We ran GW (G₀W₀@PBE) on LiNO3 (R-3c) and found that its computed Eg^dir is 7.182 eV.